DFT results

formula & case & method & remark & result \\
\hline
bond-breaking step HCOOH* → COOH* + hydrogen adatom on molybdenum (110) with a preadsorbed N(CH$_{3}$)$_{2}$ density of 2.7 nm⁻² & lateral cell area: 1.12 nm² & optB88-vdW//rev-vdW-DF2 & not checked against measurements & reaction energy (each species adsorbed separately) -0.62 eV \\
the reaction Rh(CF3C(O)CC(CF3)O)(CO)2* → Rh(CO)2* + CF3C(O)CC(CF3)O* on Rh(211) & - & optB88-vdW//rev-vdW-DF2 & this method puts whole depositions too far uphill & reaction energy (each species adsorbed separately) 0.15 eV \\
the reaction Al(N(CH3)2)2I* → Al(N(CH3)2)2* + I* on Al-terminated D023-ZrAl3(110) & - & r2SCAN+rVV10//rev-vdW-DF2 & this method puts whole depositions too far uphill & reaction energy (each species adsorbed separately) -0.05 eV \\
otherwise H-terminated Si(110) & reaction GeCl3* + H* → GeCl2* + HCl(g) (elimination from an adsorbed fragment; the group's Cl leaves with the other site's H) at two bonded surface atoms (Si-GeCl3 and Si-H), lateral cell size 1.25 nm² & rev-vdW-DF2//r2SCAN+rVV10 & not checked against measurements & reaction energy (to the separated products) 2.06 eV; reaction energy (to the adsorbed products, before desorption) 1.91 eV; desorption energy of the gaseous product 0.15 eV \\
dissociation of adsorbed CCHCH$_{2}$O into adsorbed CH$_{2}$CHC and O on Pt(111) & - & optB88-vdW//rev-vdW-DF2 & not checked against measurements & reaction energy (each species adsorbed separately) -0.09 eV \\
bare TiN(100) surface & reaction BCl3 → BCl2* + Cl* (dissociative adsorption), lateral cell area of 1.16 nm² & RPBE//r2SCAN+rVV10 & not checked against measurements & reaction energy (from the separated reactants to the product) -0.70 eV; reaction energy (from the separated reactants to the product, at the best site found) -1.03 eV \\
glassy Al$_{3}$O$_{3}$N & reaction Al-O + HBr → Al-Br + H-O of one molecule with one Al-O bond, one bond selected for low product energy, r = 1.93 Å, CN(attacked Al) = 5 O, CN(leaving O) = 3 Al, angles to the bond at the leaving atom 113° and 124° & rev-vdW-DF2 on r2SCAN+rVV10 geometries & the same calculation in r2SCAN+rVV10 missed its lab check on reaction energies; a learned potential made the glass; other bonds change too; the search is unsure in glasses with a metal; the molecule falls apart with no barrier & reaction energy (from the free gas and the empty glass, negative if favourable) 1.19 eV \\
HCOOH* → HCO* + OH* on Ru(0001) precovered with 5.9 Cl atoms/nm² & lateral cell area: 1.02 nm² & optB88-vdW//rev-vdW-DF2 & not checked against measurements & reaction energy (each species adsorbed separately) 0.11 eV \\
Mo(NH$_{2}$)Cl$_{5}$* → MoCl$_{5}$* + NH$_{2}$* on the Mo/N-terminated β-Mo$_{2}$N(001) surface & - & rev-vdW-DF2 & this method puts whole depositions too far uphill & reaction energy (each species adsorbed separately) -2.37 eV \\
the reaction CO* → C* + O* on Al/Co-terminated CoAl(110) precovered with 6.6 AlCl per nm² & 0.91 nm² cell & RPBE//rev-vdW-DF2 & not checked against measurements & reaction energy (each species adsorbed separately) 1.03 eV \\
reaction Ti(N(CH3)2)Cl* → TiCl* + N(CH3)2* on Si/Ti-terminated C54-TiSi2(131) (axes a < b < c) & - & r2SCAN+rVV10//rev-vdW-DF2 & this method puts whole depositions too far uphill & reaction energy (each species adsorbed separately) 1.19 eV \\
dissociation of Ru(cyclo[CH$_{2}$CHCHCHCHCH])(C$_{6}$H$_{6}$)* into Ru(C$_{6}$H$_{6}$)* and cyclo[CH$_{2}$CHCHCHCHCH]* on Al/Ru-terminated RuAl(110) & - & r2SCAN+rVV10//rev-vdW-DF2 & this method puts whole depositions too far uphill; an adsorbate's ring lies on the surface, and has nearly left its metal; the slab's lower magnetic state isn't used & reaction energy (each species adsorbed separately) -0.89 eV \\